Q: What does DFT (r2SCAN) give for VRuRhGe (vanadium ruthenium rhodium germanide) (space group I-4m2)?
A: The fractional change in magnetic moment per fractional change in volume is 3.74 and the bulk modulus −V(∂P/∂V) is 230 GPa.

Task: estimate the DFT (r2SCAN) result for CaFeCoAs2 (calcium iron cobalt arsenide) (space group I-4m2).
Answer: fractional change in magnetic moment per fractional change in volume 1.16 and bulk modulus −V(∂P/∂V) 57.6 GPa

Task: estimate the r²SCAN+rVV10 result for Cr4GeTe8 (space group F-43m).
Answer: fractional change in magnetic moment per fractional change in volume 0.61 and bulk modulus −V(∂P/∂V) 41.2 GPa

Task: estimate the DFT (r2SCAN) result for Nb4Cr2Si5 (niobium chromium silicide) (space group Ibam).
Answer: fractional change in magnetic moment per fractional change in volume 3.46 and bulk modulus −V(∂P/∂V) 172 GPa

Task: estimate the r²SCAN+U result for HoNiO3 (holmium nickel oxide) (space group Pnma) (remark: 4f moments left out).
Answer: fractional change in magnetic moment per fractional change in volume 1.16 and bulk modulus −V(∂P/∂V) 192 GPa

Q: What does DFT (r2SCAN) give for Cr6AlP (chromium aluminum phosphide) (space group Pm-3)?
A: The fractional change in magnetic moment per fractional change in volume is 6.85 and the bulk modulus −V(∂P/∂V) is 97.3 GPa.

Task: estimate the DFT (r2SCAN) result for ZrCo2Zn intermetallic (space group Fm-3m).
Answer: fractional change in magnetic moment per fractional change in volume 2.21 and bulk modulus −V(∂P/∂V) 128 GPa

Q: What does DFT (r2SCAN) give for La3FeZn (space group C2/m)?
A: The fractional change in magnetic moment per fractional change in volume is 1.15 and the bulk modulus −V(∂P/∂V) is 30.9 GPa.

Q: What does DFT (r2SCAN) give for Ir2O5 (iridium oxide) (space group C2/c)?
A: The fractional change in magnetic moment per fractional change in volume is 3.03 and the bulk modulus −V(∂P/∂V) is 189 GPa.

Task: estimate the DFT (r2SCAN) result for Sc6GaSi2 (space group Immm).
Answer: fractional change in magnetic moment per fractional change in volume 0.29 and bulk modulus −V(∂P/∂V) 81.2 GPa

Task: estimate the r²SCAN+rVV10 result for BiMnSe2 (bismuth manganese selenide) (space group R-3m).
Answer: fractional change in magnetic moment per fractional change in volume 0.52 and bulk modulus −V(∂P/∂V) 57.6 GPa

Q: What does DFT (r2SCAN) give for MnFe2Sn3 intermetallic (space group Cmmm)?
A: The fractional change in magnetic moment per fractional change in volume is 1.24 and the bulk modulus −V(∂P/∂V) is 67.0 GPa.